| Compound | Case | Functional | d_min(Ni–O), q = -1 [angstrom] | Magnitude of the Ni displacement from its lattice site for defect charge -1 [angstrom] | d_min(Ni–O), q = -2 [angstrom] | Magnitude of the Ni displacement from its lattice site for defect charge -2 [angstrom] |
|---|---|---|---|---|---|---|
| yttrium aluminum garnet (YAG) | Ni(Y) | r²SCAN | 2.04 | 0.56 | 2.00 | 0.93 |